Calculated properties

Crystal	Case	Theory	Remark	Result
monoclinic HfO₂(001) bearing 7.6 bridging OH per nm² (hydroxylated)	reaction O-Zr(NMe2)3* + H2O → O-Zr(NMe2)2(OH)* + HNMe2 (co-reactant's ligand exchange; following O-H* + Zr(NMe2)4 → O-Zr(NMe2)3* + HNMe2; the grafted Zr is bonded to two O and one OH of the surface), calculated in a cell of 1.06 square nanometers	transition-state theory on rev-vdW-DF2//r²SCAN+rVV10	r2SCAN+rVV10 missed its lab check on barriers; a higher saddle may lie on the way; a lower path may exist; the barrier may be largely the molecule's release from another site	log10 of the number of barrier crossings per second per free site from the gas at 1 Torr and 100 °C 4.8; log10 of the number of barrier crossings per second per free site from the gas at 1 Torr and 200 °C 4.2; log10 of the number of barrier crossings per second per free site from the gas at 1 Torr and 300 °C 3.8; log10 of the number of barrier crossings per second per free site from the gas at 1 Torr and 400 °C 3.6; decadic logarithm of the unimolecular rate constant (s⁻¹) for reaction of the adsorbed complex at 100 °C 5.0; decadic logarithm of the unimolecular rate constant (s⁻¹) for reaction of the adsorbed complex at 200 °C 6.8
H_i defect in amorphous Ga-Zn oxide, cation ratio Ga:Zn = 5:1	174-atom supercell, sample 2	HSE06 + transition-state theory with r²SCAN prefactors	a learned potential made the glass; the activation energy is too high, to judge by measurements	log10 defect diffusivity (cm²/s), 100 °C, EF at conduction band minimum, trapping at q = -1 -14.1; log10 defect diffusivity (cm²/s), 200 °C, EF at conduction band minimum, trapping at q = -1 -11.5; log10 defect diffusivity (cm²/s), 300 °C, EF at conduction band minimum, trapping at q = -1 -9.9; log10 defect diffusivity (cm²/s), 400 °C, EF at conduction band minimum, trapping at q = -1 -8.8
reaction SiHCl₃* → SiHCl₂* + Cl* on Si-terminated MnP-type RhSi(011) (axes b < a < c) precovered with 20.2 Rh per nm²	1.58 nm² of surface per periodic cell	r²SCAN+rVV10//rev-vdW-DF2	the same calculation in rev-vdW-DF2 missed its lab check on clean surfaces' barriers; an adsorbed state may be short-lived; it may split as it lands; the saddle is mainly another motion than the bond's breaking	activation barrier relative to the adsorbed reactant 0.13 eV
reaction W(C6H6)2* → W(cyclo[CCHCHCHCHCH])(C6H6)* + H* on W(110)	-	r²SCAN+rVV10//rev-vdW-DF2	the same calculation in rev-vdW-DF2 missed its lab check	activation barrier relative to the adsorbed reactant 0.58 eV; apparent activation energy relative to the gas-phase reactant -1.62 eV